| Formula | Space group | Method | Result |
|---|---|---|---|
| CaAu2Cl8 (calcium gold chloride) | No. 15 | r2SCAN+rVV10 | Au–Cl nearest-neighbor distance 2.28 Å; Ca–Cl nearest-neighbor distance 2.72 Å |
| C20H31N8O11V3Zn2 | No. 1 | r2SCAN+rVV10 | calculated direct band gap 2.63 eV |